According to PBEsol+D3, a neutral O interstitial in ZnGeN2 [I-42d] (32-atom cell) has a theoretical widest gap near the Fermi level of 1.443 eV and a theoretical gap between filled and empty levels of 1.443 eV. Experiment gives undoped ZnGeN2 (Pna21) a band gap of 3.4 eV (photoluminescence).

At the optB86b-vdW level, Hf substituting for Nb in Nb4N5 [I4/m] (6.25% Hf) shows a density of states within about 0.4 eV of the Fermi level of 0.229 states/eV per atom.

At the r2SCAN meta-GGA level, the Cu_Ni defect in tetragonal ScPd₂Ni [P4/mmm] (12.5% Cu) (remark: doubtful) shows a net spin moment of the cell of 2.328 μB.

According to DFT-LDA, monoclinic Nb₄Co₃Ni₃Al₂ [Pm] (remark: doubtful: it includes the strain energy of another functional's geometry) has an energy of mixing from Nb2Co3Al and Nb2Ni3Al in the P63/mmc structure of -7.463 meV/atom.

According to HISS, tetragonal YTi₂Al₄ [I4/mmm] has a density of states within about 0.2 eV of the Fermi level of 0.592 states/eV per atom.

At the HSE06 hybrid DFT level, the S_N defect (next to 1 B) in trigonal GaB₃N₃P [P3m1] (3.7% S) shows a theoretical widest gap near the Fermi level of 1.430 eV and a theoretical gap between filled and empty levels of 0.000 eV.

At the DFT-LDA level, the Ag_Sn⁰ defect in tetragonal Ag₂CuSnSe₄ [I4̄2m] (32-atom cell, from the pure elements) (remark: doubtful: it includes the strain energy of another functional's geometry) shows a formation energy of 2.04 eV.

According to r2SCAN meta-GGA, a neutral P-on-In antisite in InGa3P3As [Pm] (32-atom cell, from the pure elements) has a formation energy of 2.44 eV.